zinc-blende ZnTe, H-on-Te substitution, q = +1, off-site relaxation to a geometry resembling H_i + neighboring vacancy by r²SCAN + T-matrix (remark: not checked against measurements; the defect's scattering is probably a little low; a charged defect's resonance can depend on the cell's size) -> lowest phonon scattering resonance frequency (sharp or broad) from phase-shift analysis 2.5 THz
c-In₂O₃, pair made of an Al-on-In substitution and a Mo-on-In substitution, charge +1, spin 1, on the In site with 6 O at a mean 2.18 Å and the In site with 6 O at a mean 2.19 Å, about C1 symmetry by HSE06 -> sum of Al atomic spin populations 0.01 electrons, sum of In atomic spin populations 0.05 electrons, sum of Mo atomic spin populations 1.64 electrons, sum of O atomic spin populations 0.30 electrons
Ti(CH3)2Cp2 adsorbed on N/Ti-terminated TiN(100) by rev-vdW-DF2 (remark: this method missed its lab check on binding energies) -> harmonic Gibbs free energy of adsorption at 10 Pa and 200 °C 0.45 eV, harmonic Gibbs free energy of adsorption at 10 Pa and 300 °C 0.72 eV, harmonic Gibbs free energy of adsorption at 10 Pa and 400 °C 0.98 eV
sinoite (Si₂N₂O), Cr interstitial, in the lowest-energy configuration along its migration path by HSE06 (remark: not checked against measurements) -> relaxation volume at charge +1, Fermi level at the top of the valence band -1.8 Å³, trace of the relaxation volume tensor for q = +1, EF at the CBM 7.4 Å³
beta-Ga₂O₃, pair made of a Li-on-Ga substitution and a S-on-O substitution, net charge 0, Ga and O sites with Ga–O bond lengths of 1.84–1.87 Å (×4) and 1.84–1.94 Å (×3) respectively by r2SCAN (remark: such values missed their lab check, which had only other elements) -> initial-state ΔBE(Ga 2p) vs. defect-free crystal (single atom at r = 2.9 Å from defect center) 0.24 eV, initial-state ΔBE(Ga 2p) vs. defect-free crystal (single atom at r = 3.0 Å from defect center) -0.48 eV, initial-state ΔBE(Ga 2p) vs. defect-free crystal (single atom at r = 3.3 Å from defect center) 0.38 eV, initial-state ΔBE(Ga 2p) vs. defect-free crystal (single atom at r = 3.4 Å from defect center) 0.06 eV, gallium 2p initial-state core-level shift (CLS) in binding energy with respect to the pristine crystal, for the one atom with the lower value among 2 inequivalent types 3.5 Å from the center of the defect -0.26 eV, initial-state Ga 2p core-level shift (CLS, binding-energy scale) from pristine bulk for one atom in the shell 3.5 Å from the defect center, higher in value of the shell's 2 site classes 0.54 eV
gaseous Nb(OEt)3, name: triethoxoniobium by binary-encounter-Bethe (BEB) theory on G0W0 levels//ωB97X-D3(BJ) (remark: not checked against measurements) -> ⟨σ_ion v⟩ for Maxwellian electrons at kT_e = 2 eV 2.9e-15 m³/s, ⟨σ_ion v⟩ for Maxwellian electrons at kT_e = 3 eV 1.2e-14 m³/s, ⟨σ_ion v⟩ for Maxwellian electrons at kT_e = 5 eV 5.3e-14 m³/s, ⟨σ_ion v⟩ for Maxwellian electrons at kT_e = 10 eV 2.3e-13 m³/s
gallium zinc oxide (amorphous, 1 Ga per 2 Zn), O atom (bonded to 1 Ga and 2 Zn; 3.43 Å from the defect) at interstitial H (charge +1; as a hydroxyl; nearest metals Zn at 2.4 Å, Zn at 2.5 Å, Ga at 2.6 Å, Zn at 2.7 Å and Ga at 3.4 Å) by HSE06 on r²SCAN geometries (remark: such values missed their lab check; a learned potential made the glass; includes a lasting rearrangement of the glass) -> ¹⁷O C_Q 5.69 MHz
SiICH₃ adsorbate on the Si-terminated (021) surface of ZrSi₂ (axis setting c < a < b) by r²SCAN+rVV10//rev-vdW-DF2 (remark: the same calculation in rev-vdW-DF2 missed its lab check) -> formation energy with CH₄(g), SiH₄(g), HI(g) and H₂(g) as reference species -1.65 eV
a single Ru adatom at a B step (with a triangular microfacet), with Ta in every third site of its edge, of Ru(0001) by transition-state theory on PBEsol (remark: the same calculation in r2SCAN+rVV10 missed its lab check on barriers; the added element's arrangement is assumed) -> step-edge diffusion hop rate per path along the lower side of the step at 25 °C 0.26 s⁻¹, step-edge diffusion hop rate per path along the lower side of the step at 100 °C 99 s⁻¹, step-edge diffusion hop rate per path along the lower side of the step at 250 °C 88000 s⁻¹, step-edge diffusion hop rate per path along the lower side of the step at 400 °C 3.8e+06 s⁻¹
4H-SiC, pair made of a S-on-C substitution and a Si vacancy, hk configuration, C(h) and Si(k) sites, total magnetic moment 1 μ_B for q = -1 and 0 μ_B for q = -2 by HISS (remark: such barriers missed their lab check, and real ones can be far lower) -> classical barrier to electron trapping by the defect in charge state -1, from configuration-coordinate curves 0.18 eV, Marcus barrier for electron capture in charge state -1 0.18 eV, Marcus-theory energy barrier to hole capture, initial charge -2 2.50 eV
the reaction Si2H6* → SiH3SiH2* + H* on Si/Ti-terminated Ti5Si3(0001) by r²SCAN+rVV10//rev-vdW-DF2 (remark: the same calculation in rev-vdW-DF2 missed its lab check; run without spin, with rev-vdW-DF2's change with spin added; the program warned about an electronic state; the barrier may be too low, as DFT didn't follow the whole path; it probably has a faster way to split) -> barrier height from the adsorbed reactant to the transition state 0.29 eV, Ea,app (from the gas-phase reactant) -2.37 eV
a 5-atom Mn cluster on bare β-Mo2N(001), lowest form found, unreacted with the surface by r²SCAN+rVV10 (remark: this method missed its lab check; rests on an intact structure that is metastable against reacting with the surface; the slab's magnetism may be an artefact) -> island binding energy per atom with respect to well-separated adatoms (> 0 if bound) 0.44 eV, energy required to detach a single atom from the cluster onto the bare surface as an isolated adatom 0.54 eV, binding energy per atom relative to free atoms (positive = bound) 3.29 eV, energy to split into supported clusters of 3 and 2 atoms 1.06 eV
subsurface interstitial C under the ferromagnetic Co(0001) surface, areal carbon concentration 2.1 nm⁻², lowest-energy configuration with the atom 2.15–4.3 Å below the surface by r²SCAN+rVV10 on rescaled rev-vdW-DF2 geometries (remark: the same calculation in rev-vdW-DF2 missed its lab check on pure metals) -> absorption energy E_abs (C from gaseous CH₄ minus 2 H₂, negative values exothermic) 2.45 eV, ΔE vs. C(ads) -0.08 eV
protonolysis reaction Ti(OH)₃Br(g) + H₂O(g) → Ti(OH)₄(g) + HBr(g) by CCSD(T)//ωB97X-D3(BJ) (remark: the same calculation in ωB97M-V missed its lab check on activation energies; the saddle lies below the separated products; its basis overbinds saddles with such heavy atoms, so the barrier is probably too low) -> ΔH‡ (298 K, singlet path, vs. separated reactants) 19.2 kJ mol⁻¹
gas-phase dissociative ionization e⁻ + W(NtBu)(NMe2) → W(NtBu) + NMe2⁺ (rearranged) + 2 e⁻ by PBE0-D3(BJ)//ωB97X-D3(BJ) (remark: not checked against measurements; a ground state's spin is unsure) -> thermodynamic threshold energy at 0 K 9.45 eV
WSe₂ in No. 194, 2H, (0001)[21̄1̄0] shear, all other stress components relaxed by r²SCAN+rVV10 -> relative volume change at 1.4% shear strain 0.0 %, relative volume change at 3.5% shear strain 0.3 %, relative volume change at 5.2% shear strain 0.6 %, relative volume change at 6.1% shear strain 0.8 %, relative volume change at 7% shear strain 1.1 %, relative volume change at 7.9% shear strain 1.2 %
Cu substituting for Si at the Σ5 (210)[001] symmetric tilt grain boundary in fluorite NiSi2, one solute atom per 1.30 nm² by PBEsol (remark: not checked against measurements) -> solute binding energy at the most stable site relative to a substitutional site in bulk NiSi₂, negative if bound 0.01 eV
VAl3 in I4/mmm, D022 structure, in tension along [001], other stresses relaxed by r2SCAN (remark: run without spin, though a magnetic state lies lower at the highest stress) -> volumetric strain at a tensile strain of 15% 12.4 %
(2×1) Si(100) with H on every dimer atom, one each, etch step I(g) → I (on its neighbour Si and a further Si), with the surface's Si-Si parted (the first reaction of I• near the Si-Si back bond of (*Si)2(*SiH)SiI), A = 1.18 nm² per surface cell by r²SCAN+rVV10 (remark: not checked against measurements; without the halogen atom's spin-orbit coupling) -> reaction energy referenced to the separated reactants -0.42 eV
GaInSeTe₂ monolayer (α-In₂Se₃ type, Te-Ga-Se-In-Te bottom to top), AbCaB (6-fold/6-fold, centred middle anion) vs. polar phase with 4-fold metal at bottom, variable cell by LDA (remark: not checked against measurements; the gap closes away from the polar form, so it's sensitive to the k-mesh) -> ΔE relative to the polar phase 425.15 meV per 5-atom cell
amorphous SiO₂ carrying 2.1 O-bound trimethylsilyl groups and 2.1 OH on each square nanometer, etch step (*O)3Si(OH) + HF(g) + NH3(g) → (*O)2SiF(OH) + *OH + NH3(g) (HF breaking the Si-O back bond, with NH3 as the proton's relay), reacting Si initially has O nearest neighbors at 1.60, 1.61, 1.62 and 1.65 Å and loses its bond to the one at 1.61 Å, 1.45 nm² cell by transition-state theory on HSE06-D3(BJ)//r²SCAN+rVV10 with a CCSD(T) cluster correction (remark: r2SCAN+rVV10 missed its lab check on barriers; a lower path may exist; a proton is already shared or passed in the adsorbed state; one patch of a glass that a learned potential made; one site of one small amorphous model; the products lie above the transition state) -> log10 k (k in s⁻¹, reaction from the adsorbed state, 25 °C) -13.1, log10 k (k in s⁻¹, reaction from the adsorbed state, 250 °C) -1.6, log10 k (k in s⁻¹, reaction from the adsorbed state, 600 °C) 4.5
HfO₂/SiO₂ on Si₀.₇₅Ge₀.₂₅(001) pseudomorphically strained to Si, Ge atom (bonded to 3 Si at 2.38 to 2.48 Å; 2.2 Å from the defect's centre; 3.2 Å into the Si0.75Ge0.25 from the Si0.75Ge0.25/SiO2 interface at the channel's upper face) at a Si vacancy (charge -1; spin moment 1 μB; 1.7 Å into the Si0.75Ge0.25 from the Si0.75Ge0.25/SiO2 interface at the channel's upper face) in a stack by r²SCAN ΔSCF on HSE06 geometries (remark: atoms' shifts narrowly missed their lab check; one small model of the interface; the alloy is an ordered stand-in; the mean of any spin-split line; atoms move off their sites) -> ΔBE (Ge 2p, same atom, with defect minus without) -1.01 eV
crystalline GaP (F-43m) containing 6.25 C_Ga impurities per hundred Ga sites (1.5×10²¹ cm⁻³), without spin-orbit coupling, periodic arrangement of neutral dopant atoms, undoped bulk r2SCAN cell dimensions by TASK on r²SCAN geometries (remark: not checked against measurements) -> calculated doping-induced band gap change between the host-like band edges -0.045 eV
Al(EtCp)Cl2 adsorbed on Al/Ru-terminated RuAl(110) by r²SCAN+rVV10//rev-vdW-DF2 (remark: the same calculation in rev-vdW-DF2 missed its lab check on binding energies; an adsorbate's ring lies on the surface, and has nearly left its metal; the slab's lower magnetic state isn't used) -> harmonic Gibbs free energy of adsorption at 10 Pa and 200 °C -2.24 eV, harmonic Gibbs free energy of adsorption at 10 Pa and 300 °C -1.93 eV, harmonic Gibbs free energy of adsorption at 10 Pa and 400 °C -1.62 eV